(110) Fe3CoAl4 surface [P4/mmm, no. 123]
functional: RPBE
DFT (RPBE) adsorption energy for S*: -1.82 eV

Pd4AuB [C2/m], (10-1) surface
functional: r²SCAN
electron work function: 4.48 eV

NbIBr3 [Immm], (011) surface
functional: the study of adsorption in HSE06 (starting from r2SCAN+rVV10's structures)
ΔE_H* (HSE06): 0.46 eV

CaPdCd [Pnma]
functional: r²SCAN
volumetric mass density: 6.42 g/cm3
E_compound − E_competing phases: -13 meV per atom
cohesive energy E_c: 3.05 eV/atom
Fermi-level density of states: 0.40 per eV per atom

BaGa12O19 [P63mc]
functional: r²SCAN
ΔH_f: -2.17 eV/atom

(010) GeTa3Te6 surface [Pnma, no. 62]
functional: r²SCAN
r2SCAN-calculated energy of nondissociative adsorption of H2O: -0.10 eV

Sr3Sc2O6 [I4/mmm]
functional: HSE
theoretical direct band gap: 4.06 eV

Ni13Al4Sb2Si2O28 [C2/m, no. 12]
functional: r2SCAN+U
remark: the magnetic order is undecided
total magnetic moment per atom: 0.29 μ_B/atom

willemite-type Zn2GeO4
functional: r²SCAN
elastic shear modulus: 30 GPa
Young's modulus: 83 GPa

Hf2MoAl3 [R-3m]
functional: r²SCAN
theoretical band gap: 0.00 eV

SrCo4O8 [R-3m]
functional: r²SCAN
ΔH_f: -1.59 eV/atom

Zr6C3O2 [C2/m], interstitial S
functional: r²SCAN
remark: with the framework broken
E_b of one added S atom: 1.97 eV

BaSn2O5 [Cmce, no. 64]
functional: HSE06 with spin-orbit coupling where it matters, over all directions
average electron effective mass: 0.31 m₀

Bi2Ge2Se5 [P-3m1, no. 164]
functional: r²SCAN
atomic volume: 26.7 Å^3/atom

BaZr4S8 [R-3m], (0001) surface
functional: r2SCAN+rVV10
electron work function: 2.20 eV

CaZnTeSe [R3m, no. 160]
functional: r2SCAN+rVV10
atomic volume: 31.7 Å^3/atom

ZrNi2 [Fd-3m], (331) surface, no spin
functional: r²SCAN
electron work function: 3.87 eV

MnP-type NiSi [Pnma]
functional: r²SCAN
total magnetic moment per atom: 0.00 μ_B/atom

ZrNi2Si2 [I4/mmm, no. 139], O_i
functional: r²SCAN
E_b of one added O atom: 1.05 eV
V(host + one O atom) − V(host): 12.0 Å^3
net spin moment change of the simulation cell after inserting one oxygen atom: 0.00 μB

double perovskite La2MgGeO6
functional: r²SCAN
volumetric mass density: 6.66 g/cm3
E_compound − E_competing phases: -22 meV per atom
cohesive energy E_c: 6.17 eV/atom

β-Zn2V2O7
functional: HSE
total magnetic moment per atom: 0.00 μ_B/atom

LiMnTiO4 [C2/c]
functional: r2SCAN+U
theoretical band gap: 1.65 eV

stannite Cu2ZnSiS4 [I-42m, no. 121]
functional: r2SCAN+rVV10
total magnetic moment per atom: 0.00 μ_B/atom

NaFe47Ge16 [I4/mmm, no. 139]
functional: r²SCAN
volumetric mass density: 7.97 g/cm3
E_compound − E_competing phases: 42 meV per atom
cohesive energy E_c: 4.45 eV/atom
Fermi-level density of states: 0.39 per eV per atom